Calculated properties

AgFeV₂O₇ (P1̄) by r2SCAN -> density ρ 4.45 g/cc, energy relative to competing phases -1 meV/atom, cohesion energy 5.37 eV/atom
TlErS2 (R-3m) by DD-RSH-CAM (remark: 4f levels left out) -> calculated band-gap energy 2.2 eV
CaCd₇O₈ (P6̄m2) by Meep, on r2SCAN with the gap of HSE06 -> metalens zone efficiency at 532 nm 23.3 %
LaAuCd (P6̄2m), gap: HSE06 by Meep, on r2SCAN -> mask ΔBF between two pitches 10.0 nm, dense-line contrast of the mask 95.0 %